Computed values

CaNdNi4P4 (P4/mmm) / r²SCAN / volume per atom 14.4 Å^3/atom
BiTeSe (C2/m, monoclinic) / r2SCAN+rVV10 / D_calc 7.00 g/cm³ / energy relative to competing phases 52 meV atom⁻¹ / E_coh 2.86 eV/atom
LaCu₃Al₂ (Cmmm, orthorhombic) / r²SCAN / mean formation energy of a set of vacancies 1.48 eV
In6S7 (P21/m), neutral S vacancy / r²SCAN / ΔM_tot per vacancy 0.00 μ_B
In3TeSe3 (R-3) / r2SCAN+rVV10 / volume per atom 29.6 Å^3/atom
pre-perovskite PbTiO₃, Al incorporated on the Ti sublattice / the study of a defect (r2SCAN, against HSE06's band edges, with one trapped carrier's self-interaction removed) / dopant formation energy ΔEf at EF = E_VBM + Eg/2 0.25 eV
Ga2TeSe2 (I41md) / r²SCAN / formation enthalpy -0.62 eV/atom
ZrFe₃Ge₂ (112̄0) (P6₃/mmc, hexagonal), slab: large / RPBE / RPBE ΔE_ads(*O) -1.51 eV
Ba₃Sn₂ (201) (P4/mbm, tetragonal) / r2SCAN+rVV10 / surface energy γ 0.57 J m-2
Bi4Te5S (R-3m) / HSE06 / theoretical minimum direct band gap 0.60 eV / theoretical electronic band gap Eg with SOC included 0.19 eV
La7Ga16HfO36 (P1) / r²SCAN / theoretical bandgap energy 0.56 eV
ordered Zr₀.₁₂₅Ti₀.₈₇₅N (Fm3̄m, cubic), neutral vacant N site / r²SCAN / ΔM_tot per vacancy 0.00 μ_B
Ca₃Cu₂O₅ (Immm, orthorhombic) / r2SCAN+rVV10 / equilibrium crystal shape (ECS) elongation 1 / Wulff shape flatness 1.13 / Wulff area fraction of the main facet family 33 % / surface energy weighted by Wulff facet area fractions 1.288 J m-2 / E_f of a 5 nm nanoparticle -2.177 eV/atom / sphericity Ψ of the equilibrium particle shape 0.90
MgIrO4 (P2/c) / PBEsol / D_calc 7.21 g/cm³ / energy relative to competing phases 74 meV atom⁻¹ / density of states at the Fermi level 0.45 per eV per atom
Bi3GaS6 (Cmc21), (130) surface / the study of adsorption in HSE06 (starting from r2SCAN+rVV10's structures) / CO adsorption energy (HSE06) -0.13 eV
TaPdPt₂ (Pmmn, orthorhombic) / LDA / D_calc 18.88 g/cm³ / energy relative to competing phases -31 meV atom⁻¹ / density of states at the Fermi level 0.43 per eV per atom